PBE gives ordered InP₀.₅Sb₀.₅ (P-4m2) a Hill-averaged shear modulus G_H of 23.62 GPa, a polycrystalline Young's modulus (Hill) of 60.45 GPa, a stiffness matrix element C11 of 82.41 GPa, a stiffness matrix element C12 of 19.98 GPa, a stiffness matrix element C13 of 34.80 GPa and a stiffness matrix element C33 of 68.01 GPa.
PBEsol gives GaVC₂ (P3m1) (biaxially strained by +2.4% in the (0001) plane) (remark: doubtful) an out-of-plane strain ε_⊥ for the (0001) orientation of -3.119 %.
GW (G0W0@PBE) predicts that HfSiO4 (F-43m) (-2.25% biaxial strain in the (001) plane) has a computed min. direct gap of 6.899 eV.
PET-OMat-S (machine-learned potential) predicts that MgCd₂STe₂ (Imm2) (biaxially strained by +3% in the (100) plane) has a strain-induced change in total energy of 11.11 meV atom⁻¹ and an average of the two in-plane principal stresses (tension taken as positive) of 1.859 GPa.
PBE predicts that Al₈P₂As₃Sb₃ (P3m1) (+2.4% [0001] uniaxial strain) has a strain-induced change in total energy of 5.248 meV atom⁻¹ and a σ (uniaxial, tension positive) of 2.808 GPa.
RPBE gives Co₅Pd₃Ga₂Ge₂ (Pmm2) (under 4.5 GPa) a computed electronic band gap of 0.00 eV.
LAK gives Ni₂GaBi (Pmn2₁) a DOS within ~0.2 eV of E_F of 0.585 states/eV per atom.
r2SCAN gives Au₂AgSn₂ (P3m1) a DOS within ~0.2 eV of E_F of 0.337 states/eV per atom.